Simulation summary

Y2TiIn2 [Immm], fixed Y2ScIn2 cell by LAK -> computed E_g 0.00 eV